Calculated properties

Crystal  System  Theory  Remark  Result
phosphorus-doped oxide (PSG) with 1 P per 8 Si (Si32P4O74 cell)  reaction P-O + HF → P-F + H-O of one molecule with one P-O bond, at one 1.58 Å bond picked for a low transition state, with the attacked P bonded to 4 O, and the leaving O to 1 P and 1 Si at an angle of 137° to the bond  PBE0-D3(BJ) on r2SCAN+rVV10 geometries  the glass is a bond-switching model  calculated band gap Eg at Γ of the pristine host (no molecule present) 7.93 eV; calculated supercell band gap at Γ with the unreacted molecule nearby 7.89 eV; calculated band gap Eg of the simulation cell (Γ point, product) 7.97 eV
non-crystalline SiCN hydrogenated to 39 at.% H (cell formula Si36N22C28H54)  reaction Si-H + H2S → Si-SH + H2 of one molecule with one Si-H bond, at one 1.49 Å bond picked for a low transition state, with the attacked Si bonded to 1 H, 2 N and 1 C, and the leaving H to 1 Si  PBE0-D3(BJ) on r2SCAN+rVV10 geometries  the glass is a bond-switching model  calculated band gap Eg at Γ of the pristine host (no molecule present) 5.49 eV; calculated supercell band gap at Γ with the unreacted molecule nearby 5.54 eV; calculated Eg (Γ point, TS) 4.49 eV; calculated band gap Eg of the simulation cell (Γ point, product) 5.60 eV
Si-rich a-SiN:H with 13 at.% H (Si52N56H16 model)  reaction Si-Si + H2O → Si-OH + H-Si of one molecule with one Si-Si bond, at one 2.37 Å bond picked for a low product, with the attacked Si bonded to 3 N and 1 Si, and the leaving Si to 3 N and 1 Si at angles of 98°, 98° and 117° to the bond  PBE0-D3(BJ) on r2SCAN+rVV10 geometries  the glass is a bond-switching model  calculated band gap Eg at Γ of the pristine host (no molecule present) 3.99 eV; calculated supercell band gap at Γ with the unreacted molecule nearby 3.94 eV; calculated Eg (Γ point, TS) 3.63 eV; calculated band gap Eg of the simulation cell (Γ point, product) 4.01 eV
glassy Y2O3  reaction Y-O + H2O → Y-OH + H-O of one molecule with one Y-O bond, at one 2.32 Å bond picked for a low transition state, with the attacked Y bonded to 6 O, and the leaving O to 3 Y at angles of 96° and 131° to the bond  r2SCAN+rVV10  a learned potential made the glass; the molecule falls apart with no barrier  calculated band gap Eg of the simulation cell (Γ point, product) 4.28 eV
glassy InGaZnO4  reaction In-O + H2O → In-OH + H-O of one molecule with one In-O bond, at one 2.09 Å bond picked as typical, with the attacked In bonded to 5 O, and the leaving O to 1 Ga, 1 Zn and 1 In at angles of 102° and 137° to the bond  PBE0-D3(BJ) on r2SCAN+rVV10 geometries  a learned potential made the glass  calculated band gap Eg at Γ of the pristine host (no molecule present) 3.42 eV; calculated supercell band gap at Γ with the unreacted molecule nearby 3.44 eV
Si28B6P4O75 model of BPSG with three B and two P for every 14 Si  reaction B-O + HCl → B-Cl + H-O of one molecule with one B-O bond, at one 1.35 Å bond picked for a low product, with the attacked B bonded to 3 O, and the leaving O to 1 B and 1 Si at an angle of 134° to the bond  PBE0-D3(BJ) on r2SCAN+rVV10 geometries  the glass is a bond-switching model; the attacked bond doesn't fully break  calculated Eg (Γ point, TS) 6.96 eV; calculated band gap Eg of the simulation cell (Γ point, product) 7.55 eV
hydrogenated amorphous silicon carbide (SiC:H) with 42% H (modelled as Si40C44H60)  reaction Si-H + HF → Si-F + H2 of one molecule with one Si-H bond, at one 1.51 Å bond picked as typical, with the attacked Si bonded to 1 H and 3 C, and the leaving H to 1 Si  PBE0-D3(BJ) on r2SCAN+rVV10 geometries  the glass is a bond-switching model  calculated band gap Eg at Γ of the pristine host (no molecule present) 4.57 eV; calculated supercell band gap at Γ with the unreacted molecule nearby 4.56 eV; calculated Eg (Γ point, TS) 4.55 eV; calculated band gap Eg of the simulation cell (Γ point, product) 4.56 eV
glassy Al2O3  reaction Al-O + HF → Al-F + H-O of one molecule with one Al-O bond, at one 1.88 Å bond picked for a low transition state, with the attacked Al bonded to 5 O, and the leaving O to 3 Al at angles of 94° and 131° to the bond  PBE0-D3(BJ) on r2SCAN+rVV10 geometries  a learned potential made the glass  calculated band gap Eg at Γ of the pristine host (no molecule present) 6.23 eV; calculated supercell band gap at Γ with the unreacted molecule nearby 6.20 eV; calculated Eg (Γ point, TS) 6.25 eV; calculated band gap Eg of the simulation cell (Γ point, product) 6.24 eV
a-SiN:H with 20 at.% H (Si44N62H26 model)  reaction Si-N + H2 → Si-H + H-N of one molecule with one Si-N bond, at one 1.8 Å bond picked as typical, with the attacked Si bonded to 4 N, and the leaving N to 3 Si at angles of 113° and 140° to the bond  PBE0-D3(BJ) on r2SCAN+rVV10 geometries  the glass is a bond-switching model  calculated band gap Eg at Γ of the pristine host (no molecule present) 6.19 eV; calculated supercell band gap at Γ with the unreacted molecule nearby 6.20 eV; calculated Eg (Γ point, TS) 5.73 eV; calculated band gap Eg of the simulation cell (Γ point, product) 6.07 eV
glassy Si4O5N2  reaction Si-O + H2O → Si-OH + H-O of one molecule with one Si-O bond, at one 1.61 Å bond picked as typical, with the attacked Si bonded to 3 O and 1 N, and the leaving O to 2 Si at an angle of 149° to the bond  PBE0-D3(BJ) on r2SCAN+rVV10 geometries  a learned potential made the glass  calculated band gap Eg at Γ of the pristine host (no molecule present) 6.73 eV; calculated supercell band gap at Γ with the unreacted molecule nearby 6.76 eV; calculated Eg (Γ point, TS) 6.37 eV; calculated band gap Eg of the simulation cell (Γ point, product) 6.62 eV
regular-density glassy SiO2 (structure created by bond switching)  reaction Si-O + HF → Si-F + H-O of one molecule with one Si-O bond, at one 1.64 Å bond picked for a low transition state, with the attacked Si bonded to 4 O, and the leaving O to 2 Si at an angle of 129° to the bond  PBE0-D3(BJ) on r2SCAN+rVV10 geometries  the glass is a bond-switching model; the highest of 2 saddles  calculated Eg (Γ point, TS) 8.24 eV
glassy GeO2  reaction Ge-O + H2O → Ge-OH + H-O of one molecule with one Ge-O bond, at one 1.75 Å bond picked as typical, with the attacked Ge bonded to 4 O, and the leaving O to 2 Ge at an angle of 122° to the bond  PBE0-D3(BJ) on r2SCAN+rVV10 geometries  a learned potential made the glass  calculated band gap Eg at Γ of the pristine host (no molecule present) 5.71 eV; calculated supercell band gap at Γ with the unreacted molecule nearby 5.70 eV
amorphous SiO2 with one OH group to six Si (modelled as Si36O75H6)  reaction Si-O + HF → Si-F + H-O of one molecule with one Si-O bond, at one 1.64 Å bond picked for a low transition state, with the attacked Si bonded to 4 O, and the leaving O to 2 Si at an angle of 120° to the bond  r2SCAN+rVV10  the glass is a bond-switching model  calculated band gap Eg at Γ of the pristine host (no molecule present) 6.23 eV; calculated supercell band gap at Γ with the unreacted molecule nearby 6.26 eV; calculated Eg (Γ point, TS) 6.16 eV; calculated band gap Eg of the simulation cell (Γ point, product) 6.18 eV
amorphous Ta2O5  reaction Ta-O + HF → Ta-F + H-O of one molecule with one Ta-O bond, at one 1.84 Å bond picked as typical, with the attacked Ta bonded to 6 O, and the leaving O to 2 Ta at an angle of 145° to the bond  PBE0-D3(BJ) on r2SCAN+rVV10 geometries  a learned potential made the glass; the attacked bond doesn't fully break; a higher saddle may lie on the way  calculated Eg (Γ point, TS) 5.50 eV
glassy Si3N4  reaction Si-N + H2 → Si-H + H-N of one molecule with one Si-N bond, at one 1.74 Å bond picked as typical, with the attacked Si bonded to 4 N, and the leaving N to 3 Si at angles of 109° and 130° to the bond  r2SCAN+rVV10  a learned potential made the glass  calculated band gap Eg at Γ of the pristine host (no molecule present) 3.24 eV; calculated supercell band gap at Γ with the unreacted molecule nearby 3.26 eV
glassy Y2Si2O7  reaction Y-O + HF → Y-F + H-O of one molecule with one Y-O bond, at one 2.22 Å bond picked as typical, with the attacked Y bonded to 7 O, and the leaving O to 1 Si and 2 Y at angles of 100° and 131° to the bond  PBE0-D3(BJ) on r2SCAN+rVV10 geometries  a learned potential made the glass; the molecule falls apart with no barrier; the attacked bond doesn't fully break  calculated band gap Eg of the simulation cell (Γ point, product) 6.66 eV